First-principles data

At the r²SCAN with HSE06 band edges level, a sulfur dopant on an oxygen site in laurionite-type Pb(OH)I (in equilibrium with the phases into which the crystal would decompose) shows a defect formation energy E^f for a mid-gap Fermi level of 1.44 eV.
At the r²SCAN with HSE06 band edges level, an indium vacancy in Rh2O3(II)-type In2O3 (in the growth that favours it most) (remark: further charges may be stable) shows a defect formation energy E^f for a mid-gap Fermi level of 5.22 eV.
At the r²SCAN with HSE06 band edges level, a sulfur dopant on a fluorine site in F1 N1 Sr2 (Fd-3m) (in the growth that favours it most) (remark: further charges may be stable) shows a defect formation energy E^f for a mid-gap Fermi level of 1.20 eV.
According to r²SCAN with HSE06 band edges, a molybdenum dopant on an arsenic site in xenotime-type ScAsO4 (in the growth that favours it most) has a defect formation energy E^f for a mid-gap Fermi level of 0.28 eV.
According to r²SCAN+rVV10 with HSE06 band edges, hydrogen at an interstitial site in Ga2 S2 Te1 (Cc) (in the growth that favours it most) has a defect formation energy E^f for a mid-gap Fermi level of 1.12 eV.
According to r²SCAN+rVV10 with HSE06 band edges, a lithium dopant on a magnesium site in As1 Mg1 P1 Sn1 (I212121) (in the growth that favours it most) has a defect formation energy E^f for a mid-gap Fermi level of 0.82 eV.
At the r²SCAN with HSE06 band edges level, antisite yttrium on the germanium sublattice in Cu1 Ge1 S7 Y3 (P63) (in the growth that favours it most) (remark: further charges may be stable) shows a defect formation energy E^f for a mid-gap Fermi level of 1.90 eV.
According to r²SCAN with HSE06 band edges, a chromium dopant on a silicon site in high-BaSi2O5 (site 8f at 0.07 0.11 0.77, in the growth that favours it most) has a defect formation energy E^f for a mid-gap Fermi level of 1.13 eV.